DFT results

## cobalt digermanide (CoGe2) (space group I4/mcm)
GGA-PBEsol results
electronic density of states near the Fermi level (within about 0.2 eV): 0.425 states/eV per atom

## Sc2WMo (space group P4mm)
BEEF-vdW results
electronic density of states near the Fermi level (within about 0.2 eV): 0.809 states/eV per atom
avg. Fermi velocity vF: 3.157 10⁵ m/s

## η-AuSn4 (space group Ccce)
HSE03 results
remark: doubtful: the k-mesh, or the interpolation on it, may be too coarse
electronic density of states near the Fermi level (within about 0.2 eV): 0.379 states/eV per atom

## WSeTe (space group P3m1), with the lattice vectors of PtSeTe
HSE06 hybrid DFT results
remark: doubtful: the k-mesh, or the interpolation on it, may be too coarse
electronic density of states near the Fermi level (within about 0.2 eV): 0.317 states/eV per atom

## RuSe2 (space group P63/mmc)
optB88-vdW results
electronic density of states near the Fermi level (within about 0.2 eV): 1.055 states/eV per atom
G_VRH: 15.86 GPa
E_VRH: 42.82 GPa
ΔE relative to the pyrite structure: 291.0 meV per atom
isotropic Poisson ratio (VRH): 0.350

## Hf5ZrO3 (space group R3)
GGA-PBEsol results
electronic density of states near the Fermi level (within about 0.2 eV): 0.261 states/eV per atom
G_VRH: 104.6 GPa
E_VRH: 264.3 GPa
stiffness matrix element C11: 329.8 GPa
stiffness matrix element C12: 105.2 GPa
stiffness matrix element C13: 123.1 GPa

## Sc4Au3Cu (space group P4/mmm), biaxial ε∥ = -0.75%, (001) plane
r2SCAN meta-GGA results
electronic density of states near the Fermi level (within about 0.2 eV): 0.629 states/eV per atom
mean in-plane normal stress in the tension-positive convention: -1.268 GPa

## TiV2Mo (space group Immm)
HSE06 hybrid DFT results
electronic density of states near the Fermi level (within about 0.2 eV): 0.960 states/eV per atom
avg. Fermi velocity vF: 3.746 10⁵ m/s

## Ba2BiVN4 (space group P4mm), pressurized to 8 GPa
rSCAN results
electronic density of states near the Fermi level (within about 0.2 eV): 0.173 states/eV per atom

## Rb2TaBr6 (space group Fm-3m)
SCAN results
electronic density of states near the Fermi level (within about 0.2 eV): 1.035 states/eV per atom

## Sc4ZrAg5 (space group P4/mmm)
BEEF-vdW results
electronic density of states near the Fermi level (within about 0.2 eV): 1.044 states/eV per atom

## Au2In2Sb (space group P-3m1), biaxial ε∥ = -2%, (0001) plane
vdW-DF3-opt1 results
remark: doubtful
electronic density of states near the Fermi level (within about 0.2 eV): 0.370 states/eV per atom

## YTi2Co3 (space group P4/mmm)
DFT-LDA results
remark: doubtful
electronic density of states near the Fermi level (within about 0.2 eV): 0.930 states/eV per atom

## Pu4BiN3 (space group Pm-3m)
HSE06 hybrid DFT results
electronic density of states near the Fermi level (within about 0.2 eV): 0.586 states/eV per atom
spin polarization near the Fermi level: 96.47 %
largest local magnetic moment (spin contribution): 4.776 μ_B

## CaAuGa6 (space group P4/mmm), biaxial ε∥ = +3%, (001) plane
r2SCAN meta-GGA results
remark: doubtful: the k-mesh, or the interpolation on it, may be too coarse
electronic density of states near the Fermi level (within about 0.2 eV): 0.300 states/eV per atom

## AuAg2S2 (space group C2/m)
GGA-PBEsol results
electronic density of states near the Fermi level (within about 0.2 eV): 0.149 states/eV per atom